Computed values

## gas-phase protolysis MnCp2 + CH3CH2OH → Mn(CH3CH2O)Cp + CpH
ωB97M-V//ωB97X-D3(BJ) results
Eckart tunneling factor at the highest transition state (100 °C): 1
Eckart tunneling factor at the highest transition state (200 °C): 1
Eckart tunneling factor at the highest transition state (300 °C): 1
Eckart tunneling factor at the highest transition state (400 °C): 1

## the gas-phase abstraction Zn(C2H5)2 + NH2 → Zn(CH3CH)(C2H5) + NH3
ωB97M-V//ωB97X-D3(BJ) results
Eckart tunneling factor at the highest transition state (100 °C): 4.4
Eckart tunneling factor at the highest transition state (200 °C): 2.5
Eckart tunneling factor at the highest transition state (300 °C): 1.9
Eckart tunneling factor at the highest transition state (400 °C): 1.6

## protonolysis reaction BF(CH3)2(g) + HF(g) → BF2CH3(g) + CH4(g)
ωB97M-V//ωB97X-D3(BJ) results
Eckart tunneling factor at the highest transition state (100 °C): 2.7
Eckart tunneling factor at the highest transition state (200 °C): 1.8
Eckart tunneling factor at the highest transition state (300 °C): 1.5
Eckart tunneling factor at the highest transition state (400 °C): 1.3

## gas-phase metathesis SiH(CH3)2(N(CH3)2) + Al(CH3)3 → Si(CH3)3(N(CH3)2) + AlH(CH3)2
ωB97M-V//ωB97X-D3(BJ) results
Eckart tunneling factor at the highest transition state (100 °C): 1
Eckart tunneling factor at the highest transition state (200 °C): 1
Eckart tunneling factor at the highest transition state (300 °C): 1
Eckart tunneling factor at the highest transition state (400 °C): 1

## the gas-phase ligand exchange BCl2CH2CH3 + Zn(C2H5)2 → BCl(CH2CH3)2 + Zn(C2H5)Cl
ωB97M-V//ωB97X-D3(BJ) results
Eckart tunneling factor at the highest transition state (100 °C): 1
Eckart tunneling factor at the highest transition state (200 °C): 1
Eckart tunneling factor at the highest transition state (300 °C): 1
Eckart tunneling factor at the highest transition state (400 °C): 1

## the gas-phase silylation Ir(acac)(cod) + SiH2Cl2 → Ir(SiHCl2)(cod) + Hacac, Hacac: acetylacetone (enol), acac: acetylacetonate, cod: 1,5-cyclooctadiene
ωB97M-V//ωB97X-D3(BJ) results
Eckart tunneling factor at the highest transition state (100 °C): 1
Eckart tunneling factor at the highest transition state (200 °C): 1
Eckart tunneling factor at the highest transition state (300 °C): 1
Eckart tunneling factor at the highest transition state (400 °C): 1

## gas-phase reaction Pt(acac)2 + NH2 → Pt(CH3C(O)CHC(CH2)O)(acac) + NH3, acac: acetylacetonate
ωB97M-V//ωB97X-D3(BJ) results
Eckart tunneling factor at the highest transition state (100 °C): 8.2
Eckart tunneling factor at the highest transition state (200 °C): 3.6
Eckart tunneling factor at the highest transition state (300 °C): 2.4
Eckart tunneling factor at the highest transition state (400 °C): 1.9

## protonolysis reaction In(CH3)I2(g) + HI(g) → InI3(g) + CH4(g)
ωB97M-V//ωB97X-D3(BJ) results
Eckart tunneling factor at the highest transition state (100 °C): 2.5
Eckart tunneling factor at the highest transition state (200 °C): 1.7
Eckart tunneling factor at the highest transition state (300 °C): 1.4
Eckart tunneling factor at the highest transition state (400 °C): 1.3

## protonolysis reaction WO2(NH2)Cl(g) + NH3(g) → WO2(NH2)2(g) + HCl(g)
ωB97M-V//ωB97X-D3(BJ) results
Eckart tunneling factor at the highest transition state (100 °C): 1.2
Eckart tunneling factor at the highest transition state (200 °C): 1.1
Eckart tunneling factor at the highest transition state (300 °C): 1.1
Eckart tunneling factor at the highest transition state (400 °C): 1.1

## bimolecular gas-phase addition step NH3 + CrO2Cl2 → Cr(NH2O)(OH)Cl2
ωB97M-V//ωB97X-D3(BJ) results
remark: spin-contaminated
Eckart tunneling factor at the highest transition state (100 °C, singlet path): 3.8
Eckart tunneling factor at the highest transition state (200 °C, singlet path): 2.2
Eckart tunneling factor at the highest transition state (300 °C, singlet path): 1.7
Eckart tunneling factor at the highest transition state (400 °C, singlet path): 1.4

## the gas-phase ligand exchange MoO2Br2 + SiCl(CH3)3 → MoO2BrCl + SiBr(CH3)3
ωB97M-V//ωB97X-D3(BJ) results
Eckart tunneling factor at the highest transition state (100 °C): 1
Eckart tunneling factor at the highest transition state (200 °C): 1
Eckart tunneling factor at the highest transition state (300 °C): 1
Eckart tunneling factor at the highest transition state (400 °C): 1

## protonolysis reaction Ga(CH3)(NH2)2(g) + NH3(g) → Ga(NH2)3(g) + CH4(g)
ωB97M-V//ωB97X-D3(BJ) results
Eckart tunneling factor at the highest transition state (100 °C): 9.1
Eckart tunneling factor at the highest transition state (200 °C): 3.2
Eckart tunneling factor at the highest transition state (300 °C): 2.1
Eckart tunneling factor at the highest transition state (400 °C): 1.7

## gas-phase abstraction Ti(N(CH3)2)3Cp + CH3 → Ti(CH3NCH2)(N(CH3)2)2Cp + CH4
ωB97M-V//ωB97X-D3(BJ) results
Eckart tunneling factor at the highest transition state (100 °C): 3.2
Eckart tunneling factor at the highest transition state (200 °C): 2
Eckart tunneling factor at the highest transition state (300 °C): 1.6
Eckart tunneling factor at the highest transition state (400 °C): 1.4

## protonolysis reaction InHF2(g) + H2(g) → InH2F(g) + HF(g)
ωB97M-V//ωB97X-D3(BJ) results
Eckart tunneling factor at the highest transition state (100 °C): 2.2
Eckart tunneling factor at the highest transition state (200 °C): 1.6
Eckart tunneling factor at the highest transition state (300 °C): 1.4
Eckart tunneling factor at the highest transition state (400 °C): 1.3

## the gas-phase oxygen transfer TaHCp2 + N2O → TaH(O)Cp2 + N2
ωB97M-V//ωB97X-D3(BJ) results
Eckart tunneling factor at the highest transition state (100 °C, singlet path): 1
Eckart tunneling factor at the highest transition state (200 °C, singlet path): 1
Eckart tunneling factor at the highest transition state (300 °C, singlet path): 1
Eckart tunneling factor at the highest transition state (400 °C, singlet path): 1

## gas-phase protolysis SiH(N(CH3)2)3 + HCl → SiHCl(N(CH3)2)2 + HN(CH3)2
ωB97M-V//ωB97X-D3(BJ) results
Eckart tunneling factor at the highest transition state (100 °C): 1
Eckart tunneling factor at the highest transition state (200 °C): 1
Eckart tunneling factor at the highest transition state (300 °C): 1
Eckart tunneling factor at the highest transition state (400 °C): 1

## gas-phase abstraction Cu(P(CH3)3)(acac) + O → Cu(P(CH2)(CH3)2)(acac) + OH, acac: acetylacetonate
ωB97M-V//ωB97X-D3(BJ) results
Eckart tunneling factor at the highest transition state (100 °C): 1
Eckart tunneling factor at the highest transition state (200 °C): 1
Eckart tunneling factor at the highest transition state (300 °C): 1
Eckart tunneling factor at the highest transition state (400 °C): 1

## gas-phase ligand exchange between Nb(N(CH3)2)5 and Si2H6 yielding Nb(N(CH3)2)4(SiH3) and SiH3N(CH3)2
ωB97M-V//ωB97X-D3(BJ) results
Eckart tunneling factor at the highest transition state (100 °C): 1
Eckart tunneling factor at the highest transition state (200 °C): 1
Eckart tunneling factor at the highest transition state (300 °C): 1
Eckart tunneling factor at the highest transition state (400 °C): 1

## Ir(Me-amd)(CO)2(g) + Cl(g) → Ir(CH3NC(CH3)NCH2)(CO)2(g) + HCl(g), Me-amd: N,N'-dimethylacetamidinate
ωB97M-V//ωB97X-D3(BJ) results
Eckart tunneling factor at the highest transition state (100 °C): 1
Eckart tunneling factor at the highest transition state (200 °C): 1
Eckart tunneling factor at the highest transition state (300 °C): 1
Eckart tunneling factor at the highest transition state (400 °C): 1

## HfH2Cl2 + SiH4 → HfH3Cl + SiH3Cl (gas-phase ligand exchange)
ωB97M-V//ωB97X-D3(BJ) results
Eckart tunneling factor at the highest transition state (100 °C): 1
Eckart tunneling factor at the highest transition state (200 °C): 1
Eckart tunneling factor at the highest transition state (300 °C): 1
Eckart tunneling factor at the highest transition state (400 °C): 1

## gas-phase protolytic ligand exchange between Al(CH3)2Cl and CH3CH(CH3)OH forming Al(CH3CH(CH3)O)(CH3)Cl and CH4
ωB97M-V//ωB97X-D3(BJ) results
Eckart tunneling factor at the highest transition state (100 °C): 1
Eckart tunneling factor at the highest transition state (200 °C): 1
Eckart tunneling factor at the highest transition state (300 °C): 1
Eckart tunneling factor at the highest transition state (400 °C): 1

## gas-phase abstraction Ir(EtCp)(CO)2 + O → Ir(cyclo[C(CH2CH2)CHCHCHCH])(CO)2 + OH
ωB97M-V//ωB97X-D3(BJ) results
Eckart tunneling factor at the highest transition state (100 °C): 1
Eckart tunneling factor at the highest transition state (200 °C): 1
Eckart tunneling factor at the highest transition state (300 °C): 1
Eckart tunneling factor at the highest transition state (400 °C): 1

## Si(CH3)3(OCH3) + Al(CH3)3 → Si(CH3)4 + Al(CH3O)(CH3)2 (gas-phase ligand exchange)
ωB97M-V//ωB97X-D3(BJ) results
Eckart tunneling factor at the highest transition state (100 °C): 1
Eckart tunneling factor at the highest transition state (200 °C): 1
Eckart tunneling factor at the highest transition state (300 °C): 1
Eckart tunneling factor at the highest transition state (400 °C): 1

## gas-phase protolysis Pt(CH3)CpI2 + HI → PtCpI3 + CH4
ωB97M-V//ωB97X-D3(BJ) results
Eckart tunneling factor at the highest transition state (100 °C): 1.5
Eckart tunneling factor at the highest transition state (200 °C): 1.3
Eckart tunneling factor at the highest transition state (300 °C): 1.2
Eckart tunneling factor at the highest transition state (400 °C): 1.1

## gas-phase ligand exchange WH2Cp2 + SiH3N(CH3)2 → WH(N(CH3)2)Cp2 + SiH4
ωB97M-V//ωB97X-D3(BJ) results
Eckart tunneling factor at the highest transition state (100 °C): 1.2
Eckart tunneling factor at the highest transition state (200 °C): 1.1
Eckart tunneling factor at the highest transition state (300 °C): 1.1
Eckart tunneling factor at the highest transition state (400 °C): 1.1

## the gas-phase abstraction Sc(Me-amd)3 + OH → Sc(CH3NC(CH2)NCH3)(Me-amd)2 + H2O, Me-amd: N,N'-dimethylacetamidinate
ωB97M-V//ωB97X-D3(BJ) results
Eckart tunneling factor at the highest transition state (100 °C): 1
Eckart tunneling factor at the highest transition state (200 °C): 1
Eckart tunneling factor at the highest transition state (300 °C): 1
Eckart tunneling factor at the highest transition state (400 °C): 1

## gas-phase protolysis Ni(EtCp)2 + HI → Ni(EtCp)I + EtCpH, EtCpH: 1-ethylcyclopentadiene
ωB97M-V//ωB97X-D3(BJ) results
Eckart tunneling factor at the highest transition state (100 °C): 2.1
Eckart tunneling factor at the highest transition state (200 °C): 1.6
Eckart tunneling factor at the highest transition state (300 °C): 1.4
Eckart tunneling factor at the highest transition state (400 °C): 1.2

## RuOF4 + AlI3 → RuOF3I + AlFI2 (gas-phase ligand exchange)
ωB97M-V//ωB97X-D3(BJ) results
Eckart tunneling factor at the highest transition state (100 °C): 1
Eckart tunneling factor at the highest transition state (200 °C): 1
Eckart tunneling factor at the highest transition state (300 °C): 1
Eckart tunneling factor at the highest transition state (400 °C): 1

## the gas-phase ligand exchange WOF4 + SiH(CH3)3 → WH(O)F3 + SiF(CH3)3
ωB97M-V//ωB97X-D3(BJ) results
Eckart tunneling factor at the highest transition state (100 °C): 1
Eckart tunneling factor at the highest transition state (200 °C): 1
Eckart tunneling factor at the highest transition state (300 °C): 1
Eckart tunneling factor at the highest transition state (400 °C): 1

## the gas-phase oxidative addition RhH(PF3)3 + NH3 → RhH2(NH2)(PF3)3
ωB97M-V//ωB97X-D3(BJ) results
Eckart tunneling factor at the highest transition state (100 °C, singlet path): 1
Eckart tunneling factor at the highest transition state (200 °C, singlet path): 1
Eckart tunneling factor at the highest transition state (300 °C, singlet path): 1
Eckart tunneling factor at the highest transition state (400 °C, singlet path): 1

## protonolysis reaction Co(CH2CHCH2)(CO)3(g) + H2O2(g) → Co(OOH)(CO)3(g) + CH3CHCH2(g)
ωB97M-V//ωB97X-D3(BJ) results
Eckart tunneling factor at the highest transition state (100 °C, triplet path): 3.4
Eckart tunneling factor at the highest transition state (200 °C, triplet path): 2
Eckart tunneling factor at the highest transition state (300 °C, triplet path): 1.6
Eckart tunneling factor at the highest transition state (400 °C, triplet path): 1.4

## gas-phase silyl group transfer between W(CH3)6 and SiH4 producing W(SiH3)(CH3)5 and CH4
ωB97M-V//ωB97X-D3(BJ) results
Eckart tunneling factor at the highest transition state (100 °C): 1.4
Eckart tunneling factor at the highest transition state (200 °C): 1.3
Eckart tunneling factor at the highest transition state (300 °C): 1.2
Eckart tunneling factor at the highest transition state (400 °C): 1.1